Calculated properties

* clean ruthenium (0001) surface, dicarbonyl(cyclopentadienyl)(ethyl)ruthenium adsorbed on a full inhibitor layer of (dimethylamino)trimethylsilane (bound by SiMe3(NMe2) → SiC5H14N* + ½ H2; 1.9 per nm²), in-plane cell area 1.57 nm², pressure of the gas 10 Pa: transition-state theory on r2SCAN+rVV10 (remark: not checked against measurements; with estimated vibrations) log10 θeq of the intact molecule at 250 °C, neglecting reactions -9.3
* gas-phase ligand exchange Ru(C2H5)Cp(CO)2 + Si2H6 → RuHCp(CO)2 + CH3CH2SiH2SiH3: PW6B95-D3(BJ)//ωB97X-D3(BJ) (remark: not checked against measurements; part of the path wasn't followed, so the barrier may be higher) activation enthalpy at 298 K relative to the separated reactants on the singlet surface 163.1 kJ mol⁻¹
* gaseous nBuSH, name: 1-butanethiol: r2SCAN-D4//ωB97X-D3(BJ) (remark: this method's mean absolute error is over its lab check's limit) vertical ionisation energy (VIE) 8.87 eV
* monoclinic ZrO2 (P21/c, #14), phosphorus substitutional on oxygen (PO), substitutional on Wyckoff letter e (multiplicity 4), CN(Zr) = 3, CN(O) = 1, overall mean neighbour distance 2.21 Å: HSE06 (remark: the host's gap may be too narrow; not checked against measurements) transition level ε(3+/+) measured from the VBM 3.03 eV, transition level ε(3+/+) measured down from the CBM 2.24 eV, transition level ε(+/-) measured from the VBM 3.54 eV, transition level ε(+/-) measured down from the CBM 1.73 eV
* the reaction Hf(NH)I* → Hf(NH)* + I* on Hf/N-terminated HfN(100): r2SCAN+rVV10//rev-vdW-DF2 (remark: this method puts whole depositions too far uphill; the program warned about an electronic state) ΔEr (each adsorbed species calculated separately) 0.78 eV
* gaseous InMe2(NCO)⁺, doublet, cation of: (isocyanato)dimethylindium: ωB97X-D3(BJ) zero point energy (ZPE) 2.261 eV
* Pca2₁ Hf0.5Zr0.5O2 with 6.25% Sc on cation sites, compensated by vacancies on 1.56% of O sites, (001) thin film under 0% biaxial strain, one quasirandom Hf15Zr15Sc2O63 supercell: r2SCAN+rVV10 mean Bader net atomic charge on scandium 2.12 e, mean Bader net atomic charge on hafnium 2.73 e, mean Bader net atomic charge on zirconium 2.69 e, mean Bader net atomic charge on oxygen -1.36 e
* isolated Cl2 molecule on unsupported graphene with a V6 pore (one hexagon removed) lined by 6 O atoms in place of C: RPBE-D3(0) on r2SCAN+rVV10 geometries (remark: r2SCAN+rVV10 missed its lab check on the few such cases measured) physisorption energy (negative if bound) -0.200 eV, adsorption energy in the well inside the pore (vs. free gas, negative if bound) 0.46 eV
* solid Hf(C6H10NO2)2(OtBu)2 (C6H10NO2 has SMILES CC([O-])=CC(=O)N(C)C), molecular solid, space group: C2/c, formula units per primitive cell: 2, packing: hypothetical, from the Ti analog: rev-vdW-DF2 mean r(Hf–O) 2.075 Å, shortest intermolecular H···H distance 2.27 Å, minimum intermolecular O–C distance 3.19 Å, minimum intermolecular C–H distance 2.96 Å, minimum intermolecular Hf–C distance 4.04 Å
* non-crystalline In–Ga–Zn oxide with [In]:[Ga]:[Zn] = 5:1:6, O atom (bonded to 2 In and 2 Zn; 2.63 Å from the defect) at interstitial H (charge +1; as a hydroxyl; nearest metals Zn at 2.6 Å, Zn at 2.6 Å, In at 2.6 Å, Zn at 2.8 Å and Zn at 2.8 Å): r²SCAN (remark: not checked against measurements; a learned potential made the glass; includes a lasting rearrangement of the glass; without the cell's charged background, about 0.2 eV higher per unit of positive charge; with the core hole its sign may differ) initial-state O 1s binding energy relative to the average for oxygen in the defect-free film 0.20 eV, initial-state contribution to the O 1s binding energy shift, referenced to the same atom with no defect present 0.05 eV
* second transition state in the aqueous cleavage of the Ge-O bond of GeCl(OH)2-OGeH3 (a cluster model of GeO2) by acid hydrolysis with H3O⁺, 3 further explicit waters, etchant at 1 mol/L, associative path; at this point: H transfer: ωB97M-V/SMD//B3LYP-D4 Wiberg bond order between the central Ge and the leaving O 0.44, IAO charge on the central Ge atom 1.62 e, IAO atomic charge on the departing O atom -0.77 e
* BN (F-43m, #216), boron on the nitrogen site (BN), most stable geometry for each charge state: r²SCAN (remark: not checked against measurements) V_rel (q = -2, EF = VBM) 5.7 Å^3, ΔV_rel (q = -2, EF = EC) 4.7 Å^3, slope of defect formation energy vs. (001) biaxial tensile strain, charge state -2, Fermi level at VBM -220 meV/%, slope of defect formation energy vs. tensile strain, uniaxial stress along [110], charge -2, Fermi level at the valence band edge -111 meV/%